DFT results

[r2SCAN+rVV10] t-Hf0.5Zr0.5O2 (space group P42/nmc) with 1.56% of the anion sites occupied by Se, stress-free, one quasi-random Hf16Zr16O63Se cell (remark: the tetragonal cell is distorted, and is tetragonal only on average): mean Bader charge of Hf = 2.72 e, mean Bader charge of Zr = 2.69 e, mean Bader charge of O = -1.36 e, mean Bader charge of Se = -1.07 e